Calculated properties

With TPSSh, we obtain for MgSnO₃ (space group Cmcm) a calculated band gap of 3.03 eV. Experimentally, MgSnO3 (phase not stated) has an optical gap of 3.38 eV (film, direct allowed, spray-deposited from 1:1 Mg:Sn solution, annealed at 500 C, Tauc plot).

Calculations on ordered InAs₀.₈Sb₀.₂ (space group I4̄) with PBEsol yield a shear modulus (Hill average) of 24.88 GPa, a Young's modulus (Hill average) of 64.49 GPa, an elastic constant C11 of 80.36 GPa, an elastic constant C12 of 35.64 GPa, an elastic constant C13 of 41.83 GPa and an elastic constant C33 of 74.64 GPa.

With TM, we obtain for ordered BaGa₀.₅Al₀.₅ (space group R3m) a formation energy of -0.29 eV/atom.

Calculations on HfZr₃Se₆Te₂ (space group P3m1) (+1.5% (0001) biaxial strain) with HSE06+D3(BJ) yield a calculated band gap of 0.00 eV.